First-principles data

r2SCAN gives an isolated Co impurity in Ba2Nb5O9 [P4/mmm, #123] (remark: it replaces Nb; with a chemical potential of -0.64 eV for the replaced atom) a heat of solution from its element of 1.41 eV. RPA+ on HSE06's orbitals gives Si_i diffusion in zinc-blende GaSb (charge state 0) a migration barrier (in all three dimensions) of 0.44 eV. r2SCAN predicts that the (010) surface of Sr2Ir(OH)8 [P21/c] (ending in H over O) has a moment within spheres of topmost atoms (Ir) of 0.50 μB. r2SCAN with HSE06 band edges predicts that a P dopant on an O site (P_O) in Si2ON2 [Cmc21, #36] has a zero phonon line (electron capture at charge 0) of 3.55 eV, a relaxation energy (electron capture at charge 0) of 0.98 eV, a mean phonon energy (electron capture at charge 0) of 72 meV, a lower bound on the Huang Rhys factor (electron capture at charge 0) of 13.5, a classical barrier to nonradiative capture (electron capture at charge 0) of 1.70 eV and an emission peak if radiative (electron capture at charge 0) of 2.58 eV. r2SCAN+rVV10 gives a neutral Bi vacancy (V_Bi) in Bi3O2S3 [I4/mmm, #139] (4e site (0, 0, 0.21), under Bi-rich conditions) a unrelaxed formation energy of 3.15 eV. r2SCAN with HSE06 band edges gives a Mg vacancy (V_Mg) in MgB9N [R-3m, #166] (under the most favorable growth conditions for the defect) (remark: further charges may be stable) a formation energy with Fermi level in mid gap of 0.39 eV. r2SCAN predicts that a (01-12) slab of NiFe(PO4)2 [R3, #146] (O-terminated, with O and O beneath and, on the other side, terminated by 2 Ni, with 2 O beneath) has a mean surface energy of 0.59 J/m² and a mean tensile surface stress averaged over directions of 0.4 N/m. HSE06 gives a S–Fe defect pair (S_N–Fe_Ga) in alpha-GaN (remark: shallow levels aren't counted) a highest stable charge of 1 e and a lowest stable charge of 0 e. r2SCAN gives an In–Ag defect pair (In_Cd–Ag_Cd) in zinc-blende CdTe a binding energy (positive if they attract) (Ag_Cd(-1) + In_Cd(+1) → Ag_Cd–In_Cd(0)) of 0.31 eV. r2SCAN+rVV10 gives a (100) slab of C6H16Ag2Cl4N2 [P21/c, #14] (Ag-terminated, with Cl beneath) a tensile surface stress averaged over directions of 0.0 N/m. r2SCAN gives a (100) slab of IrSb2 [P21/c, #14] (Sb-terminated, with Ir beneath) a tensile surface stress averaged over directions of 0.3 N/m. r2SCAN with HSE06 band edges predicts that a Ge vacancy (V_Ge) in SrGeTeO6 [P312, #149] has a transition level above valence band (-1/-2) of 3.06 eV, a transition level below conduction band (-1/-2) of 2.06 eV, a transition level above valence band (-3/-4) of 4.54 eV and a transition level below conduction band (-3/-4) of 0.59 eV.